Computed values

reaction MoO2(acac)2(g) + 3 H2O(g) → Mo(s) + 1/2 C2H4(g) + 9 HCHO(g), acac: acetylacetonate / ωB97M(2) with measured sublimation enthalpies (remark: the same calculation in ωB97M-V missed its lab check) / reaction enthalpy at 298 K 10.64 eV